Compound & Symmetry & Theory & Result \\
\hline
MnIn2Br4 & Fddd & r²SCAN+U+rVV10 & hole effective mass along the c axis 2.5 mₑ; hole effective mass along the b axis 3.4 mₑ; hole effective mass along a 4.9 mₑ \\
KSrZn2F8 & I-4 & r2SCAN meta-GGA & nearest-neighbour bond length d(Zn–F) 1.86 Å; nearest-neighbour bond length d(Sr–F) 2.48 Å; nearest-neighbour bond length d(K–F) 2.62 Å \\
CaAgSn3 & Cm & r2SCAN meta-GGA & C_abs/V of a small sphere in water (400–700 nm) 11 μm²/μm³; C_abs/V of a small sphere in water (700–1350 nm) 3.9 μm²/μm³ \\
Li2CeAcTe4 & P2/m & r²SCAN+rVV10 & m*_DOS (electrons) 3.8 mₑ; effective conduction band density of states (300 K) 1.9e+20 per cm³; energy of the next same-spin conduction band above the lowest conduction band 0.00 eV; valence-band density-of-states effective mass 27 mₑ; effective DOS N_v (T = 300 K) 3.4e+21 per cm³; ΔE to next VB (same spin) 0.54 eV \\